DFT results

formula & case & method & remark & result \\
\hline
substitutional O on the N site near the interface of Si$_{3}$N$_{4}$ on the polar faces of GaN & 1.4 Å deep in GaN, interface 1, Ga-face (0001) GaN/Si$_{3}$N$_{4}$ & HISS & one site in one model; one charge is only metastable; the same calculation in HSE06 missed its lab check & transition level above valence band of GaN (+1/-1) 4.22 eV \\
interstitial H in the near-interface region of the Al$_{2}$SiO$_{5}$/GaN(0001) system & a-Al$_{2}$SiO$_{5}$ on N-face GaN(000$\bar{1}$), interface 2, 2.8 Å into the a-Al$_{2}$SiO$_{5}$, 1 O neighbours for q = +1, 1 Al for q = -1 & HISS & one site in one model; a metastable level in HSE06; not converged with the cell's size; the same calculation in HSE06 missed its lab check & transition level above valence band of GaN (0/-1) 1.75 eV \\
nitrogen vacancy with an added hydrogen atom near the interface of SiO$_{2}$ deposited on the polar faces of GaN & 5.9 Å deep in GaN, interface 2, N-face (000$\bar{1}$) GaN/SiO$_{2}$ & HISS & one site in one model; a metastable level in HSE06; the passivant doesn't stay bonded at the defect; the same calculation in HSE06 missed its lab check & transition level above valence band of GaN (+2/+1) 2.97 eV \\